1. In2S2Te [Immm], on the lattice of Lu2S2Te: HSE06 calculated band gap 0.26 eV
2. GaAlS3 [R32]: HSE06 calculated band gap 2.32 eV
3. AsCaNaO₄ [I4̄]: LDA calculated band gap 3.43 eV
4. CdMgS₄Zn₂ [P4̄2m], biaxial ε∥ = -2%, (001) plane: HSE06 calculated band gap 3.15 eV